Formula, Space group, Case, Functional, Result
V2AlC, P63/mmc, "Cr migration by the vacancy mechanism, on Al's site, paired with a vacancy of Al", RPBE on r2SCAN geometries, magnetic moment of Cr in the lowest-energy state 2.25 μB
TaSi2, P6222, Cr on Ta's site, PBEsol on r2SCAN geometries, Cr magnetic moment 0 μB
titanium diboride, No. 191, titanium-site chromium (CrTi), RPBE on r2SCAN geometries, Cr magnetic moment 0.95 μB
pentatitanium trisilicide, No. 193, silicon-site chromium (CrSi), PBEsol on r2SCAN geometries, Cr magnetic moment 0 μB